Calculated properties

According to r2SCAN on HSE06 geometries, a Mn_{Ge} center in rutile GeO₂ (charge -1, spin 2, about D2h symmetry, nucleus: O with 2 Ge at 1.85 to 1.87 Å and 1 Mn at 1.92 Å, 1.92 Å from the atom with the most spin, mean of 4 alike) (remark: in a test radical the isotropic part was over 25% off the all-electron value) has a ¹⁷O hyperfine coupling (Axx + Ayy + Azz)/3 of -2.30 MHz and an anisotropic part b of the ¹⁷O hyperfine interaction (A∥ = a_iso + 2b) of -1.30 MHz. At the HSE06 hybrid DFT level, a Mo_{Zr} center in baddeleyite (ZrO₂) (charge 0, spin 1, about C1 symmetry, nucleus: O with 1 Mo at 2.05 Å and 2 Zr at 2.06 to 2.13 Å, 2.05 Å from the atom with the most spin) shows a ¹⁷O hyperfine coupling (Axx + Ayy + Azz)/3 of 1.68 MHz, an anisotropic part b of the ¹⁷O hyperfine interaction (A∥ = a_iso + 2b) of -3.00 MHz, a ¹⁷O CQ of -3.01 MHz, a η_EFG of 0.20, a Voronoi atomic spin population ρ of 0.072 electrons and a p-orbital spin population in the atom's PAW sphere of 0.028 electrons. At the DD-PBE0 on HSE06 geometries level, the C_{O}–Si_{Hf} complex in monoclinic HfO₂ (P2₁/c) (charge -1, spin 1/2, on the O site with 4 Hf at a mean 2.20 Å, about C1 symmetry, nucleus: O with 3 Hf at 2.06 to 2.11 Å, 2.56 Å from the atom with the most spin) (remark: this charge is never the stable one) shows a ¹⁷O hyperfine coupling (Axx + Ayy + Azz)/3 of -32.7 MHz, an anisotropic part b of the ¹⁷O hyperfine interaction (A∥ = a_iso + 2b) of -12.7 MHz, a ¹⁷O CQ of 1.58 MHz and a Voronoi atomic spin population ρ of 0.080 electrons. At the PBEsol on HSE06 geometries level, a Pd_{Al} center in sapphire (Al₂O₃) (charge -2, spin 1/2, about C1 symmetry, nucleus: O with 3 Al at 1.75 to 1.87 Å and 1 Pd at 2.13 Å, 2.13 Å from the atom with the most spin) shows a ¹⁷O hyperfine coupling (Axx + Ayy + Azz)/3 of -6.65 MHz, an anisotropic part b of the ¹⁷O hyperfine interaction (A∥ = a_iso + 2b) of -3.94 MHz, a ¹⁷O CQ of 1.90 MHz and a Voronoi atomic spin population ρ of 0.020 electrons. According to r2SCAN on HSE06 geometries, Al on Hf's site next to Al on Zr's site in HfZrO4 (Pc) (polar orthorhombic phase, Hf and Zr in alternate (001) planes, charge -1, spin 1/2, about C1 symmetry, nucleus: O with 2 Zr at 2.00 to 2.10 Å and 1 Hf at 2.03 Å, 2.83 Å from the atom with the most spin) (remark: this charge is never the stable one; in a test radical the isotropic part was over 25% off the all-electron value) has a ¹⁷O hyperfine coupling (Axx + Ayy + Azz)/3 of -3.81 MHz and an anisotropic part b of the ¹⁷O hyperfine interaction (A∥ = a_iso + 2b) of -3.48 MHz. At the PBEsol on HSE06 geometries level, a Fe_{Hf} center in zircon-type HfSiO₄ (charge +1, spin 7/2, about C1 symmetry, nucleus: O with 1 Si at 1.63 Å, 1 Fe at 1.98 Å and 1 Hf at 2.26 Å, 1.98 Å from the atom with the most spin) (remark: not a gapped ground state in this method) shows a ¹⁷O hyperfine coupling (Axx + Ayy + Azz)/3 of -12.7 MHz, an anisotropic part b of the ¹⁷O hyperfine interaction (A∥ = a_iso + 2b) of -1.32 MHz, a ¹⁷O CQ of -3.22 MHz and a Voronoi atomic spin population ρ of 0.138 electrons. According to DD-PBE0 on HSE06 geometries, the Ge_{Ga}–Zn_{Ga} complex in β-Ga₂O₃ (charge +1, spin 1/2, on the Ga site with 4 O at a mean 1.84 Å and the Ga site with 4 O at a mean 1.84 Å, about C1 symmetry, nucleus: O with 2 Ga at 1.91 to 2.03 Å and 1 Zn at 2.01 Å, with the most spin) has a ¹⁷O hyperfine coupling (Axx + Ayy + Azz)/3 of -71.1 MHz, an anisotropic part b of the ¹⁷O hyperfine interaction (A∥ = a_iso + 2b) of -114 MHz, a ¹⁷O CQ of -10.0 MHz and a Voronoi atomic spin population ρ of 0.730 electrons. At the DD-PBE0 on HSE06 geometries level, the Ge_{La}–Oᵢ complex in A-La₂O₃ (charge +2, spin 1/2, about C1 symmetry, nucleus: O with 1 O at 1.32 Å and 5 La at 2.61 to 3.20 Å, 1.32 Å from the atom with the most spin) shows a ¹⁷O hyperfine coupling (Axx + Ayy + Azz)/3 of -31.2 MHz, an anisotropic part b of the ¹⁷O hyperfine interaction (A∥ = a_iso + 2b) of -65.4 MHz, a ¹⁷O CQ of -14.1 MHz and a Voronoi atomic spin population ρ of 0.363 electrons. According to HSE06 hybrid DFT, a Bi_{Si} center in α-quartz SiO₂ (charge 0, spin 1/2, about C1 symmetry, nucleus: O with 1 Si at 1.62 Å and 1 Bi at 2.07 Å, 3.94 Å from the atom with the most spin) has a ¹⁷O hyperfine coupling (Axx + Ayy + Azz)/3 of -85.3 MHz, an anisotropic part b of the ¹⁷O hyperfine interaction (A∥ = a_iso + 2b) of -42.9 MHz, a ¹⁷O CQ of -5.88 MHz, a η_EFG of 0.79, a Voronoi atomic spin population ρ of 0.246 electrons and a spin-up minus spin-down s occupation in the atom's PAW sphere of 0.012 electrons. According to PBEsol on HSE06 geometries, the Li_{Zn}–V_{O} complex in wurtzite ZnO (charge 0, spin 1/2, about Cs symmetry, nucleus: O with 4 Zn at 1.93 to 1.99 Å, 4.56 Å from the atom with the most spin) (remark: this charge is never the stable one) has a ¹⁷O hyperfine coupling (Axx + Ayy + Azz)/3 of -13.3 MHz, an anisotropic part b of the ¹⁷O hyperfine interaction (A∥ = a_iso + 2b) of -2.36 MHz, a ¹⁷O CQ of -1.00 MHz and a Voronoi atomic spin population ρ of 0.017 electrons. At the HSE06 hybrid DFT level, La on Zr's site next to interstitial H in ZrSiO4 (I41/amd) (charge -1, spin 1/2, about C1 symmetry, nucleus: O with 1 H at 0.99 Å, 1 Si at 1.68 Å, 1 Zr at 2.36 Å and 1 La at 2.57 Å, 2.36 Å from the atom with the most spin) (remark: this charge is never the stable one) shows a ¹⁷O hyperfine coupling (Axx + Ayy + Azz)/3 of 5.83 MHz, an anisotropic part b of the ¹⁷O hyperfine interaction (A∥ = a_iso + 2b) of -0.72 MHz, a Voronoi atomic spin population ρ of 0.026 electrons, a spin-up minus spin-down s occupation in the atom's PAW sphere of -0.001 electrons and a p-orbital spin population in the atom's PAW sphere of -0.002 electrons. At the DD-PBE0 on HSE06 geometries level, Al on Y's site next to Al on Y's site in cubic Y2O3 (Ia-3) (charge -1, spin 1/2, on the Y site with 6 O at a mean 2.28 Å and the Y site with 6 O at a mean 2.28 Å, about C1 symmetry, nucleus: O with 1 Al at 1.86 Å and 3 Y at 2.37 to 2.40 Å, 2.4 Å from the atom with the most spin) shows a ¹⁷O hyperfine coupling (Axx + Ayy + Azz)/3 of -19.7 MHz, an anisotropic part b of the ¹⁷O hyperfine interaction (A∥ = a_iso + 2b) of -2.30 MHz, a ¹⁷O CQ of -2.10 MHz and a Voronoi atomic spin population ρ of 0.049 electrons. According to r2SCAN on HSE06 geometries, the B_{Mg}–F_{O} complex in B1 MgO (charge +1, spin 1/2, about Cs symmetry, nucleus: O with 1 B at 1.53 Å and 5 Mg at 2.09 to 2.40 Å, 1.53 Å from the atom with the most spin, mean of 2 alike) (remark: in a test radical the isotropic part was over 25% off the all-electron value) has a ¹⁷O hyperfine coupling (Axx + Ayy + Azz)/3 of -76.7 MHz and an anisotropic part b of the ¹⁷O hyperfine interaction (A∥ = a_iso + 2b) of -7.43 MHz. According to HSE06 hybrid DFT, F on O's site next to F on O's site in rutile TiO2 (P42/mnm) (charge 0, spin 1, about C2 symmetry, nucleus: O with 3 Ti at 1.87 to 2.02 Å, 2.02 Å from the atom with the most spin, mean of 2 alike) has a ¹⁷O hyperfine coupling (Axx + Ayy + Azz)/3 of 3.06 MHz, an anisotropic part b of the ¹⁷O hyperfine interaction (A∥ = a_iso + 2b) of -1.32 MHz, a Voronoi atomic spin population ρ of 0.015 electrons, a spin-up minus spin-down s occupation in the atom's PAW sphere of -0.001 electrons and a p-orbital spin population in the atom's PAW sphere of -0.008 electrons. According to HSE06 hybrid DFT, the N_{O}–Zn_{In} complex in bixbyite In₂O₃ (Ia3̄) (charge -1, spin 1/2, on the In site with 6 O at a mean 2.19 Å, about C1 symmetry, nucleus: O with 3 In at 2.13 to 2.22 Å and 1 Zn at 2.20 Å, 2.92 Å from the atom with the most spin) has a ¹⁷O hyperfine coupling (Axx + Ayy + Azz)/3 of -7.65 MHz, an anisotropic part b of the ¹⁷O hyperfine interaction (A∥ = a_iso + 2b) of -4.19 MHz, a ¹⁷O CQ of 1.58 MHz, a η_EFG of 0.59, a Voronoi atomic spin population ρ of 0.021 electrons and a spin-up minus spin-down s occupation in the atom's PAW sphere of 0.001 electrons. According to r2SCAN on HSE06 geometries, an Ag_{Sn} center in cassiterite (SnO₂) (charge 0, spin 1/2, about C2h symmetry, nucleus: O with 1 Ag at 2.03 Å and 2 Sn at 2.07 to 2.09 Å, 2.03 Å from the atom with the most spin, mean of 2 alike) (remark: in a test radical the isotropic part was over 25% off the all-electron value) has a ¹⁷O hyperfine coupling (Axx + Ayy + Azz)/3 of -17.0 MHz and an anisotropic part b of the ¹⁷O hyperfine interaction (A∥ = a_iso + 2b) of -6.18 MHz. At the PBEsol on HSE06 geometries level, the Hf_{In}–Li_{Zn} complex in InGaZnO₄ (P2/m) (Ga and Zn ordered in rows, charge +1, spin 1/2, on the In site with 6 O at a mean 2.19 Å, about C1 symmetry, nucleus: O with 2 Ga at 1.97 Å and 1 Li at 2.14 Å, with the most spin) shows a ¹⁷O hyperfine coupling (Axx + Ayy + Azz)/3 of -19.8 MHz, an anisotropic part b of the ¹⁷O hyperfine interaction (A∥ = a_iso + 2b) of -67.9 MHz, a ¹⁷O CQ of -4.31 MHz and a Voronoi atomic spin population ρ of 0.452 electrons.